First-principles data

We ran DFT-r2SCAN on HfCo6Ga6 [Immm] and found that its bulk modulus B is 154 GPa.
We ran DFT-HSE06 on Ba3Ga3NbSi2O14 [P321] and found that its calculated lowest direct bandgap is 5.31 eV and its calculated energy gap including spin-orbit interaction is 5.21 eV.
We ran DFT-HSE06 on LiVCoAl [F-43m] and found that its calculated lowest direct bandgap is 1.28 eV and its calculated energy gap including spin-orbit interaction is 0.96 eV.
When CuSbOS [Pbcm] is calculated with DFT-r2SCAN, the mean Bader atomic volume of copper is 13.8 Å3, the mean Bader atomic volume of antimony is 19.1 Å3, the mean Bader atomic volume of oxygen is 13.3 Å3 and the mean Bader atomic volume of sulfur is 23.0 Å3.
We ran DFT-r2SCAN on MoRhPt2 [Pmm2] and found that its Mo-4d N(EF) per eV per Mo atom is 0.99, its Rh-4d N(EF) per eV per Rh atom is 0.61 and its Pt-5d N(EF) per eV per Pt atom is 0.47.
We ran DFT-r2SCAN on CuZn2AlSe4 [I-42m] and found that its hole effective mass in the ab plane is 1.2 m₀ and its hole mass parallel to the c-axis is 0.79 m₀.
We ran r²SCAN+U on LiV4OF11 [P1] and found that its ΔHf is -3.11 eV/atom.
We ran r²SCAN+rVV10 on LaInTe2 [R-3m] and found that its hole effective mass in the ab plane is 0.25 m₀ and its hole mass parallel to the c-axis is 0.20 m₀.